We ran HSE06 on the (010) surface of LiTlZnSe2 [C2/m] (6.2 Å film) and found that its computed smallest direct gap is 2.579 eV.